Calculated properties

SrAlGaS2Se2 in Ama2
functional: rev-vdW-DF2
remark: doubtful: it includes the strain energy of another functional's geometry
mixing energy relative to SrGa2S2Se2 and SrAl2S2Se2 in the Cccm structure: 1.263 meV/atom

Sr2Al3GaS4Se4 in Pm
functional: HSE06
remark: doubtful: it includes the strain energy of another functional's geometry
mixing energy relative to SrGa2S2Se2 and SrAl2S2Se2 in the Cccm structure: 0.523 meV/atom

Sr2AlGa3S4Se4 in Pm
functional: PBEsol+D3(BJ)
remark: doubtful: it includes the strain energy of another functional's geometry
mixing energy relative to SrGa2S2Se2 and SrAl2S2Se2 in the Cccm structure: 0.389 meV/atom